First-principles data

Within PBE, Te₅Se (P2) is found to have a shear modulus (Hill average) of 12.74 GPa, a Young's modulus (Hill average) of 31.30 GPa, a Poisson's ratio (Hill average) of 0.229, a longitudinal speed of sound in a polycrystal of 2.490 km/s and a transverse speed of sound in a polycrystal of 1.476 km/s.
Within GLLB-SC, Ge4SnSiN8 (P1) is found to have a mean electron effective mass of 0.22 electron masses.
Within LDA, Hf2TiVO8 (C222) is found to have a volume of 12 Å³ per atom.
The (110) face of InGa₂As₃ (Cmc2₁) (4.0 Å slab) was studied in PBEsol, where its ionization potential equals 5.5 eV.
The (112̄0) face of CdZn₂Se₃ (P3m1) (8.1 Å slab) was studied in Stillinger-Weber (force field), where its surface energy equals 0.9 J/m².
Within PBEsol+D3, CaCdF₄ (C2/m) is found to have a mean electron effective mass of 0.52 electron masses.
A 2D slab of Sn₂SeS₃ was studied in PBEsol, where its electron affinity equals 5.4 eV.
Within PBEsol, N_S in Zr₂CS MAX phase (1 out of 8) is found to have a density of states within about 0.4 eV of the Fermi level of 0.214 states/eV per atom.
Within LDA, Hg8SeS3Te4 (P3m1) is found to have an energy of mixing from Hg2SeTe and Hg2STe in the P3m1 structure of -0.363 meV/atom.
Within PBE, Te substituting for Se (site 2 of 5) in Hf2Sn2S3Se5 (Pm) (1 in 10) (remark: doubtful: it includes the strain energy of another functional's geometry) is found to have a substitution energy of 0.3 eV.
Within SevenNet-0+D3(BJ) (machine-learned potential), neutral Vac_Se (site 2 of 3) in Bi₂Sb₂S₃Se₃ (Cm) (30-atom supercell, referenced to the pure elements) is found to have a formation energy of 1.3 eV.
Within PBE, TiTa₃C₃ (R3m) is found to have a density of states within about 0.4 eV of the Fermi level of 0.414 states/eV per atom.
Within PBE+D3(BJ), I substituting for S (site 3 of 4) in ZrTiSe2S2 (P3m1) (1 in 12) is found to have a substitution energy of 0.5 eV.
BiSb₃Te₆ (Pm) was studied in MACE-MPA-0+D3(BJ) (machine-learned potential) (remark: without LO-TO splitting), where its highest zone-center phonon frequency equals 172 cm⁻¹.
Within LAK, the (010) face of RbO (Immm) (11.9 Å slab) is found to have an ionization potential of 2.8 eV.
Within PBEsol, the (100) face of VNbO₄ (P4̄2₁m) (7.0 Å slab) is found to have a net magnetic moment of 0.2 μB per atom.
The (112̄0) face of MgZnSe₂ (P3m1) (8.3 Å slab) was studied in PBE0@PBE, where its electron affinity equals 3.0 eV.
Within PBE, the (100) surface of LaLuS3 (P21/m) (20.6 Å film) is found to have an ionization potential of 5.6 eV.
Within PET-OMat-S (machine-learned potential), the (100) face of marcasite-type RuSb₂ (6.0 Å slab) is found to have a surface energy of 1.5 J/m².
Within PBE, the (001) face of HfZr₂N₃ (Immm) (9.7 Å slab) is found to have a work function of 2.8 eV.
Within LDA, the (100) face of NaN₃ (C2/m) (17.7 Å slab) is found to have an ionization potential of 5.8 eV.
K₃P (P6₃/mmc) was studied in PBEsol (remark: doubtful: it includes the strain energy of another functional's geometry), where its formation energy equals -0.2 eV per atom.
Ti₄Ni₄PtGeSi₂ (Pm) was studied in r2SCAN (remark: doubtful: the average over energy may be far from the value at the Fermi level itself, and can even change the other way), where its density of states within about 0.4 eV of the Fermi level equals 0.642 states/eV per atom.
The (010) surface of PtPdGeSi (P21/m) (3.6 Å film) was studied in r2SCAN, where its work function equals 4.8 eV.